DFT results

Within rev-vdW-DF2, 1T-tantalum(IV) selenide (under biaxial strain of +2% in the (0001) plane) (remark: without LO-TO splitting) is found to have a maximum zone-center phonon frequency (no LO-TO splitting) of 252 cm-1.
Within MACE-MPA-0 (machine-learned potential), SnZn4O5 (R3m) is found to have a volume per atom of 13 Å^3/atom.
Sc5In2N7 (C2/m, monoclinic) ((001) biaxial strain, ε∥ = -2.25%, ε⊥ = 0) was studied in r2SCAN meta-GGA, where its mean nearest-neighbour distance equals 2.212 Å, its minimum distance from N to its nearest neighbors equals 2.199 Å and its longest N bond length in the first coordination shell equals 2.309 Å.
Within MACE-MPA-0 (machine-learned potential), CoPtGeSi (Pmn21, orthorhombic) is found to have a ΔEf of -0.5 eV atom⁻¹.
Within DFT (PBEsol), ZnSbAsO (P4/nmm) is found to have a ΔEf of -0.5 eV atom⁻¹.
Within r2SCAN meta-GGA, ordered Ge0.5Si0.5O2 (Cc, monoclinic) is found to have a lattice parameter a of 9.079 Å, a unit-cell edge length b of 4.842 Å, a length of lattice vector c of 8.793 Å, a D_calc of 3.107 g/cm^3, a mean nearest-neighbour distance of 1.632 Å and a β (conventional cell) of 114.4 deg.
A freestanding sheet of InSbTe2Se was studied in r2SCAN meta-GGA (remark: doubtful), where its electron affinity χ equals 5.1 eV.
Within r2SCAN meta-GGA, Ga5P2As2Sb (Imm2, orthorhombic) is found to have a ΔEf of -0.4 eV atom⁻¹.
Eu3CdO4 (Pm-3m, cubic) was studied in HSE06 hybrid DFT, where its magnetic moment per atom equals 2.6 μ_B/atom.
A sheet of MoZrSe4 (on the lattice of MoReSe4) was studied in rev-vdW-DF2, where its density of electronic states g(E) within roughly 0.2 eV on either side of the Fermi level equals 0.704 states/eV per atom.
L12 LuAl3 (using the LuGa3 cell parameters) was studied in PBE+D4 (remark: doubtful), where its density of electronic states g(E) within roughly 0.2 eV on either side of the Fermi level equals 0.353 states/eV per atom.
Within HSE06@PBE, SrMgHfZrO6 (Pmm2, orthorhombic) (pressurized to 2 GPa) is found to have a computed band gap Eg of 4.4 eV.
ordered Sn0.4Ge0.6Te (C2/m, monoclinic) was studied in rev-vdW-DF2, where its volume per atom equals 30 Å^3/atom.
Within DFT (PBE), GeZr2O6 (C222, orthorhombic) (remark: without LO-TO splitting) is found to have a maximum zone-center phonon frequency (no LO-TO splitting) of 946 cm-1.
Within DFT (PBE), Cu6SnGe (Pmm2) (+2% uniaxial strain along [001]) is found to have a density of electronic states g(E) within roughly 0.2 eV on either side of the Fermi level of 0.288 states/eV per atom and a tension-positive uniaxial stress of 1.296 GPa.
KLiAgI3 (Pmm2, orthorhombic) was studied in PET-MAD-S 1.6 (machine-learned potential), where its volume per atom equals 36 Å^3/atom.
Within DFT-LDA, magnesium diiodide (R-3m, rhombohedral) is found to have a compression modulus of 22 GPa.
thortveitite-type manganous pyrophosphate (C2/m, monoclinic) was studied in PBE+U, where its largest on-site spin moment equals 4.660 μ_B.
CsO3Cl (R3m) was studied in r2SCAN meta-GGA, where its C33 equals 21.57 GPa, its C44 equals 9.87 GPa, its Poisson's ratio (Hill) equals 0.273, its isotropic aggregate VP equals 2.905 km s⁻¹, its vt (polycrystal) equals 1.624 km s⁻¹ and its θD from elastic constants equals 199.6 K.
GaBNP (P-6m2, hexagonal) (under uniaxial strain of +2.4% in the [11-20] direction) was studied in revPBE+D3(BJ), where its volume per atom equals 14 Å^3/atom.
Within DFT (PBE), NaAlSi (P4/nmm, tetragonal) (under biaxial strain of +0.5% in the (110) plane) is found to have a density of electronic states g(E) within roughly 0.2 eV on either side of the Fermi level of 0.137 states/eV per atom, a strain energy of 0.128 meV atom⁻¹ and a mean in-plane normal stress in the tension-positive convention of 0.332 GPa.
K2Be2AsBi (P-6m2, hexagonal) was studied in DFT (PBE), where its average electron effective mass equals 0.45 mₑ.
Zr3PtS8 (R-3m, rhombohedral) was studied in r2SCAN meta-GGA, where its average electron effective mass equals 0.44 mₑ.
Within GFN1-xTB (tight binding), ordered Hf0.25Ti0.75O2 (Cmmm, orthorhombic) (under biaxial strain of +1.5% in the (010) plane) is found to have a computed band gap Eg of 1.5 eV.
RhCo (P-3m1, trigonal) was studied in PET-OMat-S (machine-learned potential), where its ΔEf equals 0.0 eV atom⁻¹.
Within bond-order (force field), zinc telluride (P6422, hexagonal) (under biaxial strain of +1.5% in the (0001) plane) (remark: doubtful: it relaxed to a cell whose proportions differ from the given one's by over 8%) is found to have a lowest ω_opt(Γ) (< 0 if imaginary) of 40.39 cm-1.
Al2PAs (R3m) (+2% biaxial strain in the (0001) plane, other dimensions held) was studied in r²SCAN+D3(BJ), where its computed minimum direct band gap equals 2.509 eV.
Within DFT (PBEsol), a sheet of Sn6MgZnO8 (+1% biaxial strain in its plane) is found to have a mean nearest-neighbour distance of 2.105 Å, a thickness between the outermost atoms of 2.366 Å, a minimum distance from O to its nearest neighbors of 1.987 Å and a longest O bond length in the first coordination shell of 2.258 Å.
ordered SnS0.5Se0.5 (R-3m, rhombohedral) (under biaxial strain of -1% in the (10-10) plane) was studied in PET-OMAD-S (machine-learned potential) (remark: without LO-TO splitting), where its maximum zone-center phonon frequency (no LO-TO splitting) equals 174 cm-1.
Within CHGNet 0.3.0 (machine-learned potential), B2 TiRh (remark: without LO-TO splitting) is found to have a maximum zone-center phonon frequency (no LO-TO splitting) of 116 cm-1.
Within r2SCAN meta-GGA, Pd (I4/mmm) is found to have a density of electronic states g(E) within roughly 0.2 eV on either side of the Fermi level of 1.435 states/eV per atom and an average vF of 4.329 10⁵ m/s.
ordered WSe0.75Te1.25 (P3m1, trigonal) was studied in rev-vdW-DF2, where its computed band gap Eg equals 0.6 eV.